| Compound | System | Functional | Remark | Result |
|---|---|---|---|---|
| a-InGaZnO (In:Ga:Zn = 1:3:2) | O atom (neighbours Ga at 1.85 Å (which has 4 O), Zn at 1.90 Å (4 O), Zn at 1.91 Å (4 O)), melt-quench model no. 6, without defects, 1 eV smearing, energy calibration from the experimental ZnO peak position | r2SCAN with a full core hole | not checked against measurements; a learned potential made the glass | O K-edge XANES peak height (absolute cross section, peak 1 of 4) 1.27 Mb; σ_peak (O K-edge, 2nd of 4 peaks) 0.71 Mb; peak absorption cross section σ_peak at the oxygen K edge (3rd peak out of 4) 0.41 Mb; peak absorption cross section σ_peak at the oxygen K edge (4th peak out of 4) 0.48 Mb |
| GaP | zirconium replacing gallium (ZrGa), spin magnetic moments of 1 and 2 μB in charge states 0 and -1, respectively | HISS + one-dimensional multiphonon theory with HSE06 coupling | other routes probably dominate; such values missed their lab check badly, and real capture can be far faster | electron capture cross section by direct multiphonon emission at room temperature for the defect in charge state 0 8.3e-17 cm² |
| indium gallium oxide (amorphous, 2 In per 1 Ga) | O atom (bonded to 2 In and 1 Ga; 3.77 Å from the defect) at an O vacancy (charge 0; the missing O was bonded to 2 In and 2 Ga; nearest metals Ga at 1.6 Å, Ga at 1.7 Å, In at 2.6 Å, In at 2.8 Å and Ga at 3.4 Å) | LAK on r2SCAN geometries | such values missed their lab check; a learned potential made the glass; includes a lasting rearrangement of the glass | C_Q (e²qQ/h) of ¹⁷O 4.81 MHz |
| a-InGaZnO (In:Ga:Zn = 5:1:6) | O atom (bonded to 2 In and 2 Zn; 3.41 Å from the defect) at an O vacancy (charge +2; the missing O was bonded to 1 In and 2 Zn; nearest metals In at 2.2 Å, Zn at 2.7 Å, Zn at 2.8 Å, Zn at 2.8 Å and Zn at 3.0 Å) | r2SCAN meta-GGA | such values missed their lab check; a learned potential made the glass; includes a lasting rearrangement of the glass | C_Q (e²qQ/h) of ¹⁷O -3.51 MHz; EFG tensor asymmetry 0.60 |